Simulation summary

We ran GGA-PBE on the (11-20) surface plane of Pb₂SeTe [R-3m, #166] (8.8 Å thin film) and found that its electron affinity is 3.76 eV.